aqueous cleavage of the Si-O bond of SiH(SiH3)2-OH (a cluster model of silicon) by HF2⁻, 3 further explicit waters, etchant at 1 mol/L, associative path by ωB97M-V/SMD//B3LYP-D4 (remark: this method missed its lab check) -> Gibbs energy of the reactant complex relative to the separated reactants (25 °C) 22.1 kJ/mol, Gibbs energy of the first transition state relative to the separated reactants (Si-F forms and 2 H transfers, 25 °C) 51.3 kJ/mol, Gibbs energy of the intermediate relative to the separated reactants (adduct, 25 °C) 33.8 kJ/mol, Gibbs energy of the second transition state relative to the separated reactants (Si-O breaks and 2 H transfers, 25 °C) 47.3 kJ/mol, Gibbs energy of the product complex relative to the separated reactants (25 °C) -3.5 kJ/mol
dried a-SiO2 with strained, exposed Si sites and 1.4 free OH/nm², aniline adsorbed, 1.45 nm² cell, gas at 10 Pa by transition-state theory on rev-vdW-DF2//r²SCAN+rVV10 (remark: not checked against measurements; one patch of a glass that a learned potential made; the slab has a lower form) -> log10 of the equilibrium fractional coverage by the intact molecule, ignoring reactions (250 °C) -0.2
pristine copper (111) substrate, O atom (bonded to 3 Cu of the surface) of reacted N2O (split into N2 (on Cu) and O (on Cu)), coverage 1.14 per nm² by RPBE ΔSCF on r²SCAN+rVV10 geometries (remark: other products may be lower) -> core-level O 1s binding energy (from the Fermi level, calibrated to one measured line) 528.84 eV
reaction PtCl(CO)2* → PtCl(CO)* + CO* on Si-terminated PtSi(011) (axes b < a < c) by optB88-vdW//rev-vdW-DF2 (remark: this method puts whole depositions too far uphill; a bond is so stretched that an adsorbate may be little more than its pieces) -> reaction energy (each species adsorbed separately) -0.34 eV
SiH3(NMe2) adsorbed on bare C54-TiSi2(001), coverage 0.64 per nm², intact by r²SCAN+rVV10 (remark: not checked against measurements; the thin slab distorts; the surface is metastable, as it has a lower form) -> adsorption energy (negative if bound) -1.71 eV
amorphous In-Ga-Zn oxide (In:Ga:Zn = 4:2:3), O atom (bonded to 2 In and 1 Zn; to 2 In and 2 Zn without the defect; 2.23 Å from the defect) at interstitial H (charge -1; as a hydroxyl; nearest metals Zn at 2.3 Å, Zn at 2.3 Å, Zn at 2.5 Å, In at 2.7 Å and In at 3.1 Å) by r2SCAN (remark: not checked against measurements; a learned potential made the glass; it may ionize in a larger cell; metals trap two of the electrons, and in HSE06 such forms are almost never as stable as charge +1; without the cell's charged background, about 0.2 eV higher per unit of positive charge; with the core hole its sign may differ) -> initial-state O 1s binding-energy shift (relative to its element's mean in the defect-free film) -0.83 eV, initial-state O 1s binding-energy shift (relative to the same atom without the defect) -1.18 eV
uncovered Rh(111) surface, reaction AlCl3 → AlCl2* + Cl* (dissociative adsorption), 0.99 nm² cell by rev-vdW-DF2//r²SCAN+rVV10 (remark: r2SCAN+rVV10 missed its lab check on barriers; its electronic state is in doubt; r2SCAN+rVV10's magnetism here may be an artefact) -> activation barrier (from the adsorbed state) 0.09 eV, transition-state energy (relative to the separated reactants) -2.02 eV, reverse barrier 0.20 eV
fluorine substituting for oxygen in amorphous indium zinc oxide with In:Zn = 1:2, at an O site originally bonded to Zn at 1.95 Å, In at 2.15 Å, In at 2.23 Å, Zn at 2.46 Å, In at 2.48 Å by HSE06 (relaxed in HSE06) (remark: a learned potential made the glass; not checked against measurements; one site in one model) -> transition level below conduction band (+1/-1) -1.42 eV
the (-212) twin boundary in monoclinic HfO2 by HSE06 (remark: from thin grains and few k-points, so it can be tenths of an eV off; the two grains' band edges are offset, which narrows the gap; may depend on the cell's size) -> computed band gap 5.44 eV, highest occupied level relative to the bulk valence band maximum 0.05 eV, lowest empty level relative to the bulk conduction band minimum 0.02 eV
hydrogenated amorphous SiCN with 21 atomic percent hydrogen (simulated as Si46N32C26H28), reaction Si-N + HF → Si-F + H-N of one molecule with one Si-N bond, at one 1.81 Å bond picked for a low transition state, with the attacked Si bonded to 2 N and 2 C, and the leaving N to 3 Si at angles of 95° and 130° to the bond by r²SCAN+rVV10 (remark: the glass is a bond-switching model; this glass's gap and easiest reactions may be those of defects; the highest of 2 saddles) -> zero-point correction to the transition-state energy (relative to the free gas and the empty glass) 0.08 eV
InGaZnO4 with an amorphous structure, Zn atom (bonded to 4 O; 3.09 Å from the defect) at an O vacancy (charge 0; the missing O was bonded to 3 In; nearest metals In at 1.7 Å, In at 1.8 Å, In at 2.1 Å, Zn at 3.1 Å and In at 3.2 Å) by HSE06 on r²SCAN geometries (remark: such values missed their lab check; a learned potential made the glass) -> quadrupole coupling C_Q of ⁶⁷Zn 28.8 MHz
bixbyite In2O3 [Ia-3], N on O's site, charge +3, 2 unpaired electrons, N relaxed off the site, no free-carrier scattering, 1e20 defects/cm³ by r²SCAN + T-matrix and Boltzmann transport (remark: this method missed its lab check on dopants that give free carriers; leaves out scattering by the defect's spin or reorientation; rough, as an atom is too loosely held to be harmonic) -> mean phonon-defect scattering rate from the mass change alone (0.5 THz) 4.6e-06 ns⁻¹, mean phonon-defect scattering rate from the mass change alone (1 THz) 7e-05 ns⁻¹, mean phonon-defect scattering rate from the mass change alone (1.5 THz) 0.00034 ns⁻¹, mean phonon-defect scattering rate from the mass change alone (2 THz) 0.0010 ns⁻¹, mean phonon-defect scattering rate from the mass change alone (3 THz) 0.0037 ns⁻¹, mean phonon-defect scattering rate from the mass change alone (4 THz) 0.0046 ns⁻¹
H⁺ loss from the rearranged gas-phase CHClBrI⁺ ion to give CClBrI by ωB97M-V//ωB97X-D3(BJ) (remark: not checked against measurements) -> dissociation energy at 0 K 7.83 eV
additional Ca atom dissolved in a-SiC:H (42% H), Fermi level at mid-gap by r2SCAN (remark: not checked against measurements; the glass is a bond-switching model; no lower charge was tried) -> most stable charge state 0.00 e
gaseous Ga(OAc), name: (acetato)gallium by binary-encounter-Bethe (BEB) theory on Hartree-Fock orbitals with an ωB97M-V threshold (remark: not checked against measurements) -> peak total electron-impact ionization cross section 9.73 Å², electron energy at the peak of the ionization cross section 86 eV
TiO2 (rutile phase, 8-f.u. supercell, 1 Ti replaced with Ge), (110) film at 0% biaxial strain, space group C2/m by r²SCAN+rVV10 (remark: not checked against measurements; for one orientation of the dopants) -> computed band gap 2.23 eV
elementary step C2H5* + * → C2H4* + H* on NbSi2(10-12) with Si termination by harmonic transition-state theory on optB88-vdW//rev-vdW-DF2 (remark: the same calculation in rev-vdW-DF2 missed its lab check on barriers; the barrier may be too low, as DFT didn't follow the whole path) -> log10 of the forward rate constant in s⁻¹ (200 °C) -1.5, log10 of the forward rate constant in s⁻¹ (300 °C) 1.0, log10 of the forward rate constant in s⁻¹ (400 °C) 2.7, log10 of the backward rate constant in s⁻¹ (300 °C, per site at unit coverages) 3.1
β-silicon nitride [#176], nearest-neighbor C_Si–C_Si pair, charge +1, Cs symmetry, local vibrational mode: the 2nd highest of 5 by r2SCAN -> share of the mode's kinetic energy (on the defect's C with the shorter distance to its nearest N) 0.60, share of the mode's kinetic energy (on an N 1.41 Å from the defect's C, the higher in share of 2 such) 0.10, share of the mode's kinetic energy (on an N 1.41 Å from the defect's C, the lower in share of 2 such) 0.10, share of the mode's kinetic energy (on an N 1.37 Å from the defect's C) 0.04, angle of the motion from the c axis (for the defect's C with the shorter distance to its nearest N) 1 degrees
Rh substituting for one Ni atom at a depth of 4.2 Å in Al/Ni-terminated NiAl(110) by rev-vdW-DF2 -> height of Rh above the clean surface's top atoms -4.14 Å, displacement of Rh from the lattice site 0.01 Å, distance from Rh to the nearest Al 2.53 Å, distance from Rh to the nearest Ni 2.86 Å, Bader charge of Rh -2.50 e, largest displacement of a host atom 0.07 Å
the gas-phase reaction GeCl3(NHEt) → GeHCl3 + HN=CHMe by transition-state theory on ωB97M-V//PBE0-D3(BJ) (remark: not checked against measurements) -> log10 of the high-pressure rate constant in s⁻¹ (200 °C) -18.5, log10 of the high-pressure rate constant in s⁻¹ (300 °C) -13.0, log10 of the high-pressure rate constant in s⁻¹ (400 °C) -9.1
Sn-substituted perovskite SrTiO3 (3 Sn on Ti sites per 8 formula units), one quasi-random cell, stress-free, space group P1, pseudocubic axes a ≤ b ≤ c by PBEsol on r²SCAN+rVV10 geometries (remark: this method missed its lab check) -> optical permittivity along a 5.31, optical permittivity along b 5.32, optical permittivity along c 5.22
pristine (110) facet of W, ordered monolayer of the phosphonic acid C10H6F17O3P (R-PO(OH)2 → RPO3H* + ½ H2, R = 1H,1H,2H,2H-perfluorodecyl), 2.83 molecules per nm², 1 per cell by r²SCAN+rVV10 on rev-vdW-DF2 geometries (remark: not checked against measurements) -> reaction energy per molecule (from the uncoated surface and the gas, negative if favourable) -3.33 eV, work function of the uncoated surface 5.03 eV
Al(C2H5)2F adsorbate on Al3Ti(110), Al-terminated by rev-vdW-DF2 (remark: this method missed its lab check; some starts fell apart, so it may be short-lived) -> adsorption energy (negative if bound) -1.39 eV, formation energy (against Al(s), CH4(g), HF(g) and H2(g)) 0.12 eV
amorphous Y2Si2O7 with one added Cu atom, charge +1, mean over cells by r2SCAN (remark: not checked against measurements; a learned potential made the glass) -> barrier to migrate 10 Å from its lowest site 1.54 eV
B1-phase GaN with Sc occupying 33.3% of cation sites, stress-free, one quasi-random Ga32Sc16N48 cell by r²SCAN+rVV10 -> mean Bader charge of Ga 1.70 e, mean Bader charge of Sc 1.92 e, mean Bader charge of N -1.78 e
Hf0.5Zr0.5O2:Ni (Pca2₁, 6.25% cation-site substitution, 3.12% of O sites vacant for charge balance), stress-free, one quasi-random Hf15Zr15Ni2O62 cell, single domain, axis 1 the long one and 3 along the polarization as counted from fluorite by HSE06 (remark: not checked against measurements) -> elastic constant C11 335 GPa, elastic constant C22 384 GPa, elastic constant C33 396 GPa, elastic constant C23 131 GPa, elastic constant C13 102 GPa, elastic constant C12 131 GPa
initially bare MgO(100), after replacing 8.5 O per nm² by 2 F each, 1.41 nm² cell by r²SCAN+rVV10 (remark: a rebuilt layer, which a real surface needn't reach) -> highest occupied level of the slab's upper half (relative to vacuum) -7.44 eV, lowest unoccupied level of the slab's upper half (relative to vacuum) -1.34 eV
silicon [#227], Si recoil, bonded to 4 Si, 144-atom cell at 0 K, kicked about 3° off [-2-1-1], 59° from pointing at a bonded neighbour, on a line that passes 0.8 Å from the Si atom 4.4 Å ahead, one trajectory after a recoil of 11.9 eV by PBEsol on r²SCAN geometries (remark: not checked against measurements) -> potential energy over the perfect crystal's (at the trajectory's highest frame) 9.07 eV
reaction [Cu(H2O)6]²⁺ + C2H7NO ⇌ [Cu(C2H7NO)(H2O)4]²⁺ + 2 H2O in aqueous solution, ligand, in any protonation state: ethanolamine by r²SCAN-D4/SMD//B3LYP-D4 with no outer waters (remark: the same calculation in ωB97M-V/SMD missed its lab check; the method's mean absolute error on like measurements is 8.8 log units) -> log10 of the binding constant at 25 °C 11.2
δ-Ni5Ga3, r2SCAN structure, axes c < a < b by HSE06 + Boltzmann transport with a constant mean free path (remark: not checked against measurements) -> transverse orbital magnetoresistance Δρ/ρ (averaged over three axes, with field times mean free path at 100 T nm) 1.2 %, transverse orbital magnetoresistance Δρ/ρ (averaged over three axes, with field times mean free path at 1000 T nm) 29 %, longitudinal orbital magnetoresistance Δρ/ρ (averaged over three axes, with field times mean free path at 100 T nm) 0.51 %, longitudinal orbital magnetoresistance Δρ/ρ (averaged over three axes, with field times mean free path at 1000 T nm) 13 %
Σ25 (430)[001] symmetric tilt grain boundary in fcc Au by LAK + Landauer transport (remark: the same calculation in r2SCAN missed its lab check; may depend on the cell's size) -> specific resistance 0.117 fΩ m², mean electron reflection probability 9.50 %, Landauer conductance per area 0.8151 ×10¹⁵ S/m²
Mo(110)-(2×1) with 0.5 ML of O in threefold hollow sites, surface Mo atom (bonded to H, O and 10 Mo; 1.1 Å below the adsorbate-free surface's top heavy atom) beside intact adsorbed SiH4, coverage 0.89 per nm² by r²SCAN ΔSCF on r²SCAN+rVV10 geometries (remark: its lab check passed, but had no case like this; at best metastable, as a reacted form is lower) -> core-level Mo 3d5/2 binding energy (from the Fermi level, calibrated to one measured line) 228.04 eV, core-level Mo 3d5/2 binding-energy shift (relative to the substrate's own line) 0.15 eV, initial-state part of the Mo 3d5/2 shift (relative to the substrate's own line) 0.29 eV, final-state (screening) part of the Mo 3d5/2 shift (relative to the substrate's own line) -0.14 eV